r2SCAN run on ThTiO₄ [I4₁/amd, no. 141] finished: electronic permittivity by r2SCAN = 4.20
r2SCAN run on Ca3In2N4 [C2/c] finished: electronic permittivity by r2SCAN = 6.47